Simulation summary

C8H6O4 (P-1, triclinic) (under 2 GPa) was studied in PET-OMAD-S+D3(BJ) (machine-learned potential) (remark: without LO-TO splitting), where its top zone-centre optical mode equals 3154 1/cm. Sn4Ir4MgLi (Pmm2, orthorhombic) was studied in BLYP, where its DOS near E_F (about ±0.2 eV) equals 0.428 states/eV per atom.